First-principles data

CsKPdBr4 (Pmmm), neutral v_Br center, 28-atom cell, from the pure elements / PET-OMat-S+D3(BJ) (machine-learned potential) / E_f 2.40 eV
spinel ZnIn2O4 (Fd-3m) / HSE06 hybrid DFT / calculated maximum bandgap in the neighbourhood of the Fermi energy 2.943 eV / calculated gap between the highest occupied and lowest unoccupied levels 2.943 eV
TaNbC (P3m1) / GGA-PBE (remark: doubtful) / average electron speed at the Fermi level 3.245 10⁵ m/s
Ag2Se (Cmcm), (100) slab, 9.0 Å film / HSE06@PBE / calculated bandgap energy 1.36 eV; vs experiment: bulk Ag2Se (β): band gap = 0.07 eV